When Be₂Ge₂AsP₃ [Pc] is calculated with DFT (r2SCAN), the energy above competing phases is 16 meV/atom and the cohesive energy is 3.85 eV/atom.
We ran r2SCANh on Ga₁₅ZnCu₁₆Se₁₆S₁₅At [P1] and found that its energy above competing phases is 17 meV/atom.
We ran DFT (r2SCAN) on hafnium carbide [P6₃/mmc] and found that its energy above competing phases is 87 meV/atom and its states at Fermi level is 0.14 per eV per atom.
We ran hybrid DFT (HSE06) on Ti₃O₃N₂ [Cmc2₁] and found that its energy above competing phases is 0 meV/atom.
When Ca23InPaW7O48 [P-1] is calculated with r2SCANh, the energy above competing phases is 20 meV/atom.
We ran r2SCAN+rVV10 on Ga₁₅AgO₁₆F₁₆ [P2] and found that its energy above competing phases is 37 meV/atom.
We ran DFT (r2SCAN) on CdPd₂Sc [Fm3̄m] and found that its energy above competing phases is -13 meV/atom and its states at Fermi level is 0.56 per eV per atom.
We ran hybrid DFT (HSE06) on actinium oxide [P3̄m1] and found that its energy above competing phases is 8 meV/atom.